Calculated properties

Crystal; Symmetry; System; Theory; Remark; Result
Ge4S4SeSn2Te; Cm, monoclinic; -1.5% biaxial strain in the (001) plane, other dimensions held; r2SCAN; doubtful: it relaxed to a cell whose proportions differ from the given one's by over 8%; lowest optical phonon at the zone centre (negative if imaginary) 45.28 cm⁻¹
InAl3Sb4; P3m1; +3% biaxial strain in the (11-20) plane; PBEsol; -; "energy relative to the unstrained cell 17.02 meV/atom; mean in-plane stress, positive in tension 2.911 GPa"
MgNSY; P4/mmm, tetragonal; -; r2SCAN; without LO-TO splitting; top optical phonon 376 cm⁻¹
C3Si2Zr; Imm2, orthorhombic; +3% uniaxial strain along [010]; PET-OMAD-S (machine-learned potential); -; volume 12.1 Å³ per atom
ordered Mg0.25Cd0.75O; Pmmm, orthorhombic; -; PBEsol; -; lowest optical phonon at the zone centre (negative if imaginary) 75.54 cm⁻¹
CuHgNaSSe3Sn; P1, triclinic; -; r2SCAN; -; volume 26.5 Å³ per atom
As2In4NSb; P3m1, trigonal; -; PBEsol; -; energy of formation 0.09 eV per atom
Y2CBr2; R-3m; +2.4% shear strain between [11-20] and [0001]; HSE06+D3; without LO-TO splitting; top optical phonon 523 cm⁻¹
I2MoO2; C2/c, monoclinic; at 2 GPa; rVV10; -; lowest optical phonon at the zone centre (negative if imaginary) 43.32 cm⁻¹
Hf2In2O7; C2/m, monoclinic; -; r2SCAN; -; energy of formation -2.81 eV per atom
CoFeMn2Ni8; Fmmm, orthorhombic; -; PBEsol; not the ground state; net moment 0.97 μB per atom
Mg2Cd2STe3; Cm; -; PBEsol; doubtful; static permittivity 9.5
Li2PRb; R-3m, rhombohedral; -; WC; -; mean electron mass 0.21 electron masses
B2CaO6Si; R-3, rhombohedral; -; HSE06; -; "lattice constant a 4.610 Å; lattice constant c 15.39 Å; density 3.268 g/cm³; mean distance to the nearest neighbour 1.514 Å"
ordered Ga0.5Al0.5P; C2/m, monoclinic; at 2 GPa; GFN1-xTB (tight binding); -; volume 22.3 Å³ per atom
Au2CuSbSe4; I-42m, tetragonal; -; PBEsol; -; volume 24.9 Å³ per atom